SrCaCd4Sb4 (space group C2/m) / AM05 / ΔE_mix vs. P-3m1 CaCd2Sb2 and P-3m1 SrCd2Sb2: 3.559 meV per atom